Task: estimate the r2SCAN+rVV10 result for La4Cu3Sb8 (I-42m).
Answer: mean Bader effective charge QB of La 1.51 e, mean Bader effective charge QB of Cu -0.18 e and mean Bader effective charge QB of Sb -0.69 e

Task: estimate the r2SCAN+rVV10 result for K2Cu2UTe4 (C2/m).
Answer: mean Bader effective charge QB of K 0.79 e, mean Bader effective charge QB of Cu 0.21 e, mean Bader effective charge QB of U 1.73 e and mean Bader effective charge QB of Te -0.93 e

Task: estimate the r2SCAN result for La2Au4ZnSn (P-3m1).
Answer: mean Bader effective charge QB of La 1.66 e, mean Bader effective charge QB of Au -0.94 e, mean Bader effective charge QB of Zn 0.32 e and mean Bader effective charge QB of Sn 0.10 e

Task: estimate the r2SCAN+rVV10 result for cesium palladium neptunium telluride (CsPdNpTe3) (No. 11).
Answer: mean Bader effective charge QB of Cs 0.77 e, mean Bader effective charge QB of Pd -0.21 e, mean Bader effective charge QB of Np 1.63 e and mean Bader effective charge QB of Te -0.73 e

Task: estimate the r2SCAN result for NaLi3Rh2O6 (C2/m).
Answer: mean Bader effective charge QB of Na 0.86 e, mean Bader effective charge QB of Li 0.91 e, mean Bader effective charge QB of Rh 1.57 e and mean Bader effective charge QB of O -1.12 e

Task: estimate the r2SCAN+U result for brownmillerite Sr2MnGaO5.
Answer: mean Bader effective charge QB of Sr 1.61 e, mean Bader effective charge QB of Mn 1.81 e, mean Bader effective charge QB of Ga 1.85 e and mean Bader effective charge QB of O -1.37 e

Q: What does r2SCAN give for hafnium palladium bismuth antimonide (Hf3Pd4Bi2Sb2) (No. 121)?
A: The mean Bader effective charge QB of Hf is 1.73 e, the mean Bader effective charge QB of Pd is -1.06 e, the mean Bader effective charge QB of Bi is -0.29 e and the mean Bader effective charge QB of Sb is -0.17 e.

Task: estimate the r2SCAN result for zirconium vanadium phosphide (ZrVP) (No. 62).
Answer: mean Bader effective charge QB of Zr 1.36 e, mean Bader effective charge QB of V 0.56 e and mean Bader effective charge QB of P -1.92 e